Computed values

crystal & space group & system & functional & result \\
\hline
calcium zinc oxide CaZnO2 & #152 & Ga-on-Zn substitution, substitution level 1/9 & r2SCAN+D4 & calculated widest gap near the Fermi level 2.740 eV; calculated gap between filled and empty levels 0.000 eV \\
ditantalum carbide & #162 & (10-11) facet, 10.1 Å thin film & hybrid DFT (HSE06) & density of states within about 0.2 eV of the Fermi level 0.301 states/eV per atom \\